Au3Ge2Sb2 (C2/m); r2SCAN; interband part of Im ε(ω) at a photon energy of 3 eV 13; interband part of Im ε(ω) at a photon energy of 5 eV 6.1
Ca5Au4Ga (P4/mmm, no. 123); r2SCAN; interband part of Im ε(ω) at a photon energy of 0.5 eV 57; interband part of Im ε(ω) at a photon energy of 0.75 eV 29; interband part of Im ε(ω) at a photon energy of 1 eV 12; interband part of Im ε(ω) at a photon energy of 1.25 eV 6.3; interband part of Im ε(ω) at a photon energy of 1.5 eV 4.9; interband part of Im ε(ω) at a photon energy of 2 eV 4.1
Mg3Cu2Zn9 (Immm); r2SCAN; interband part of Im ε(ω) at a photon energy of 0.5 eV 154; interband part of Im ε(ω) at a photon energy of 0.75 eV 99; interband part of Im ε(ω) at a photon energy of 1 eV 66; interband part of Im ε(ω) at a photon energy of 1.25 eV 34; interband part of Im ε(ω) at a photon energy of 1.5 eV 24; interband part of Im ε(ω) at a photon energy of 2 eV 14
Zr6Bi2Te (Amm2, no. 38); r2SCAN; interband part of Im ε(ω) at a photon energy of 0.5 eV 54; interband part of Im ε(ω) at a photon energy of 0.75 eV 40; interband part of Im ε(ω) at a photon energy of 1 eV 34; interband part of Im ε(ω) at a photon energy of 1.25 eV 30; interband part of Im ε(ω) at a photon energy of 1.5 eV 29; interband part of Im ε(ω) at a photon energy of 2 eV 25
Ni6Sn2Si (P-62m, no. 189); r2SCAN; interband part of Im ε(ω) at a photon energy of 3 eV 11; interband part of Im ε(ω) at a photon energy of 5 eV 13
Ba2Ge3 (Cmcm, no. 63); r2SCAN; interband part of Im ε(ω) at a photon energy of 0.5 eV 30; interband part of Im ε(ω) at a photon energy of 0.75 eV 31; interband part of Im ε(ω) at a photon energy of 1 eV 24; interband part of Im ε(ω) at a photon energy of 1.25 eV 16; interband part of Im ε(ω) at a photon energy of 1.5 eV 10; interband part of Im ε(ω) at a photon energy of 2 eV 10
LaMg2Ag (Cmcm, no. 63); r2SCAN; interband part of Im ε(ω) at a photon energy of 3 eV 5.3; interband part of Im ε(ω) at a photon energy of 5 eV 4.3
ordered ZrGe0.75Si0.25 (Pm, no. 6); r2SCAN; interband part of Im ε(ω) at a photon energy of 3 eV 14; interband part of Im ε(ω) at a photon energy of 5 eV 12
Ni4Pt5 (I4/mmm, no. 139); r2SCAN; interband part of Im ε(ω) at a photon energy of 0.5 eV 167; interband part of Im ε(ω) at a photon energy of 0.75 eV 95; interband part of Im ε(ω) at a photon energy of 1 eV 60; interband part of Im ε(ω) at a photon energy of 1.25 eV 44; interband part of Im ε(ω) at a photon energy of 1.5 eV 33; interband part of Im ε(ω) at a photon energy of 2 eV 21
Sc3PtGaAl2Ge2 (Amm2, no. 38); r2SCAN; interband part of Im ε(ω) at a photon energy of 0.5 eV 25; interband part of Im ε(ω) at a photon energy of 0.75 eV 16; interband part of Im ε(ω) at a photon energy of 1 eV 17; interband part of Im ε(ω) at a photon energy of 1.25 eV 22; interband part of Im ε(ω) at a photon energy of 1.5 eV 20; interband part of Im ε(ω) at a photon energy of 2 eV 21
GdCd3 (P63/mmc); r2SCAN; interband part of Im ε(ω) at a photon energy of 0.5 eV 95; interband part of Im ε(ω) at a photon energy of 0.75 eV 69; interband part of Im ε(ω) at a photon energy of 1 eV 41; interband part of Im ε(ω) at a photon energy of 1.25 eV 30; interband part of Im ε(ω) at a photon energy of 1.5 eV 21; interband part of Im ε(ω) at a photon energy of 2 eV 15
ordered Sn0.75Ge0.25Te (P4/mmm, no. 123); r2SCAN+rVV10; interband part of Im ε(ω) at a photon energy of 0.5 eV 21; interband part of Im ε(ω) at a photon energy of 0.75 eV 41; interband part of Im ε(ω) at a photon energy of 1 eV 60; interband part of Im ε(ω) at a photon energy of 1.25 eV 70; interband part of Im ε(ω) at a photon energy of 1.5 eV 86; interband part of Im ε(ω) at a photon energy of 2 eV 40
Ag6Ga8Sn (R-3, no. 148); r2SCAN; interband part of Im ε(ω) at a photon energy of 3 eV 9.1; interband part of Im ε(ω) at a photon energy of 5 eV 3.6
Pd6CuGa (P4/mmm, no. 123); r2SCAN; interband part of Im ε(ω) at a photon energy of 3 eV 9.8; interband part of Im ε(ω) at a photon energy of 5 eV 6.4
ScTaGa (P4/nmm, no. 129); r2SCAN; interband part of Im ε(ω) at a photon energy of 3 eV 12; interband part of Im ε(ω) at a photon energy of 5 eV 7.7
SmZn2 (Imma); r2SCAN; interband part of Im ε(ω) at a photon energy of 0.5 eV 49; interband part of Im ε(ω) at a photon energy of 0.75 eV 46; interband part of Im ε(ω) at a photon energy of 1 eV 38; interband part of Im ε(ω) at a photon energy of 1.25 eV 31; interband part of Im ε(ω) at a photon energy of 1.5 eV 20; interband part of Im ε(ω) at a photon energy of 2 eV 16
LaRuSn (Pnma, no. 62); r2SCAN; interband part of Im ε(ω) at a photon energy of 3 eV 14; interband part of Im ε(ω) at a photon energy of 5 eV 9.6
KThPt2Sb2 (P-3m1); r2SCAN+rVV10; interband part of Im ε(ω) at a photon energy of 3 eV 7.3; interband part of Im ε(ω) at a photon energy of 5 eV 8.1
Zr4Ni7Ge6 (Im-3m, no. 229); r2SCAN; interband part of Im ε(ω) at a photon energy of 3 eV 17; interband part of Im ε(ω) at a photon energy of 5 eV 12
Ca2Ni3Rh (R-3m, no. 166); r2SCAN; interband part of Im ε(ω) at a photon energy of 0.5 eV 81; interband part of Im ε(ω) at a photon energy of 0.75 eV 55; interband part of Im ε(ω) at a photon energy of 1 eV 55; interband part of Im ε(ω) at a photon energy of 1.25 eV 34; interband part of Im ε(ω) at a photon energy of 1.5 eV 26; interband part of Im ε(ω) at a photon energy of 2 eV 15
PtCu3 (I4/mmm, no. 139); r2SCAN; interband part of Im ε(ω) at a photon energy of 3 eV 10; interband part of Im ε(ω) at a photon energy of 5 eV 4.9
Ti2RhIr (Cmcm); r2SCAN; interband part of Im ε(ω) at a photon energy of 3 eV 26; interband part of Im ε(ω) at a photon energy of 5 eV 14
CaLa2Mg (P4/mmm, no. 123); r2SCAN; interband part of Im ε(ω) at a photon energy of 0.5 eV 56; interband part of Im ε(ω) at a photon energy of 0.75 eV 42; interband part of Im ε(ω) at a photon energy of 1 eV 33; interband part of Im ε(ω) at a photon energy of 1.25 eV 31; interband part of Im ε(ω) at a photon energy of 1.5 eV 28; interband part of Im ε(ω) at a photon energy of 2 eV 14
Y3Mg2Zr2 (Cmmm, no. 65); r2SCAN; interband part of Im ε(ω) at a photon energy of 3 eV 13; interband part of Im ε(ω) at a photon energy of 5 eV 4.9
Zr3GeC2 (P6_3/mmc, no. 194); r2SCAN; interband part of Im ε(ω) at a photon energy of 3 eV 14; interband part of Im ε(ω) at a photon energy of 5 eV 9.1
Zr2FeIn (P4/mmm); r2SCAN; interband part of Im ε(ω) at a photon energy of 3 eV 18; interband part of Im ε(ω) at a photon energy of 5 eV 11
BaNiIrCu (R3m, no. 160); r2SCAN; interband part of Im ε(ω) at a photon energy of 0.5 eV 59; interband part of Im ε(ω) at a photon energy of 0.75 eV 27; interband part of Im ε(ω) at a photon energy of 1 eV 15; interband part of Im ε(ω) at a photon energy of 1.25 eV 17; interband part of Im ε(ω) at a photon energy of 1.5 eV 21; interband part of Im ε(ω) at a photon energy of 2 eV 21
Y6BS5 (C2/m, no. 12); r2SCAN; interband part of Im ε(ω) at a photon energy of 3 eV 3.9; interband part of Im ε(ω) at a photon energy of 5 eV 4.6
Ti2SnS4 (C2/m, no. 12); r2SCAN; interband part of Im ε(ω) at a photon energy of 3 eV 6.6; interband part of Im ε(ω) at a photon energy of 5 eV 11
Y4NS3 (I4/mmm, no. 139); r2SCAN; interband part of Im ε(ω) at a photon energy of 0.5 eV 51; interband part of Im ε(ω) at a photon energy of 0.75 eV 24; interband part of Im ε(ω) at a photon energy of 1 eV 8.1; interband part of Im ε(ω) at a photon energy of 1.25 eV 4.1; interband part of Im ε(ω) at a photon energy of 1.5 eV 2.4; interband part of Im ε(ω) at a photon energy of 2 eV 1.3
Ta2Nb5W (I4/mmm, no. 139); r2SCAN; interband part of Im ε(ω) at a photon energy of 3 eV 20; interband part of Im ε(ω) at a photon energy of 5 eV 24
Na2Cu2SnS4 (C2/m, no. 12); r2SCAN; interband part of Im ε(ω) at a photon energy of 0.5 eV 0.58; interband part of Im ε(ω) at a photon energy of 0.75 eV 1.7; interband part of Im ε(ω) at a photon energy of 1 eV 1.7; interband part of Im ε(ω) at a photon energy of 1.25 eV 4.4; interband part of Im ε(ω) at a photon energy of 1.5 eV 7.4; interband part of Im ε(ω) at a photon energy of 2 eV 4.7